Computed values

Within rVV10, the iron gallium sulfide Fe2Ga2S5 [P63/mmc, No. 194] (remark: not the ground state) is found to have an electronic density of states near the Fermi level (within about 0.4 eV) of 0.751 states/eV per atom, a spin polarisation of the electronic states near the Fermi level of -47.75 % and a maximum local spin moment of 2.983 Bohr magnetons.